Formula  Space group  Case  Functional  Remark  Result  measured
ordered Hf0.75Zr0.25O2  Pmm2  -  HSEsol  -  computed band gap 6.07 eV  -
KMgCO3F  P-6m2  -  r²SCAN  doubtful  hole mass (harmonic mean over directions) 1.651 m_e  -
ordered TiS1.75Te0.25  Pm  (001) biaxial strain, ε = +2%  PBE+D3(BJ)  doubtful  density of states within about 0.4 eV of the Fermi level 0.484 states/eV per atom  -
bcc V  -  P = 20 GPa  revPBE  -  density of states within about 0.2 eV of the Fermi level 1.648 states/eV per atom; mean Fermi velocity 4.216 10⁵ m/s; Drude plasma energy (mean over directions) 8.667 eV; resistivity times mean free path, ρλ (mean over directions) 3.276 10⁻¹⁶ Ω m²  V (Im-3m) at ambient pressure: plasma energy 4.92 eV (from infrared Drude fit, optical)
TiSnTe4  P2/m  +2% uniaxial strain along [010], other dimensions held  PBE+D3(BJ)  -  mean distance to the nearest neighbour 2.799 Å; shortest distance from Ti to its first shell of neighbours 2.746 Å; longest distance from Ti to its first shell of neighbours 2.784 Å  -
Cs3CoBr5  I4/mcm  (001) biaxial strain, ε = +1%  rSCAN  -  net moment 0.33 μB/atom  -
Co2PtNiSi4  Pm  +1% biaxial strain in the (010) plane  PET-OMat-S (machine-learned potential)  -  energy relative to the unstrained cell 1.230 meV/atom; mean in-plane stress, positive in tension 1.481 GPa  -
CoPd  Pm-3m  -  GGA-PBEsol  -  net moment 1.13 μB/atom  CoPd (Fm-3m): saturation moment per atom 1.16 μB (extrapolated to 0 K and infinite field, magnetic induction)
ScInO2Se  P2/m  -  GGA-PBEsol  -  mean distance from the O site to its 3 nearest neighbours 2.098 Å  -
LiTiC2O6  R32  -  GGA-PBE  -  density 2.853 g/cm³; mean distance to the nearest neighbour 1.473 Å; lattice constant a 4.652 Å; lattice constant c 16.28 Å; mean distance from the Ti site to its 6 nearest neighbours 2.075 Å  -
HgSbSe2  R-3m  -  GGA-PBE  -  volume 26.6 Å³/atom  -
ordered Cd0.75Zn0.25Se0.25Te0.75  R3m  P = 0.5 GPa  SCAN  -  hole mass (harmonic mean over directions) 0.208 m_e  -